Calculated properties

Q: What does transition-state theory on rev-vdW-DF2//r²SCAN+rVV10 give for the reaction SiH2Cl* → SiHCl* + H* (decomposition of an adsorbed fragment; the group's H moves to a surface Si atom that is three or more bonds from its site, and its Si atom bonds to a surface Si atom that is two bonds from its site) at the two atoms of one dimer (Si-SiH2Cl and Si-Cl) on Si(001)-2×1 surface with a single subsurface C atom beneath the reactive site, otherwise clean (2.36 nm² cell) (remark: r2SCAN+rVV10 missed its lab check on barriers)?
A: The log10 of the rate coefficient for crossing the barrier, in s⁻¹, at 400 °C is 6.3, the log10 of the rate coefficient for crossing the barrier, in s⁻¹, at 600 °C is 7.8, the log10 of the rate coefficient for crossing the barrier, in s⁻¹, at 800 °C is 8.7 and the log10 of the rate coefficient for crossing the barrier, in s⁻¹, at 1000 °C is 9.3.

Task: estimate the ωB97M-V//ωB97X-D3(BJ) result for F loss from C$_2$F$_5$⁺ to give C$_2$F$_4$⁺ in the gas phase (parent molecule: pentafluoroethyl radical) (remark: not checked against measurements).
Answer: dissociation energy at 0 K 3.74 eV